First-principles data

| crystal | symmetry | system | theory | remark | surface energy [J m-2] |
|---|---|---|---|---|---|
| (110) cubic ScRhPtZn surface | F4̄3m, #216 | film thickness 4.4 Å | DFT-r2SCAN | - | 1.51 |
| (112̄0) trigonal IrCo₃Ni₂ surface | P3m1, #156 | film thickness 6.4 Å | PET-OMat-S (machine-learned potential) | - | 2.45 |
| (101̄1) rhombohedral Ti₂Pt₃Zn₂ surface | R3̄m, #166 | film thickness 11.2 Å | DFT-r2SCAN | - | 1.88 |
| Pd5Ag4Zn | P4/mmm | (110) surface, 6.0 Å film | DFT-r2SCAN | - | 1.39 |
| NiZnAl4 | I41/amd | (110) surface, 8.2 Å film | DFT-r2SCAN | - | 1.44 |
| (100) tetragonal InAl₈ surface | I4/mmm, #139 | film thickness 8.8 Å | DFT-HSE06 | doubtful: it includes the strain energy of another functional's geometry | 0.85 |
| (010) monoclinic CoCu₂Al surface | C2/m, #12 | film thickness 5.4 Å | DFT-HSE06 | doubtful: it includes the strain energy of another functional's geometry | 1.56 |
| (112̄0) rhombohedral AgInSeTe surface | R3m, #160 | film thickness 4.4 Å | BEEF-vdW | doubtful: it includes the strain energy of another functional's geometry | 0.14 |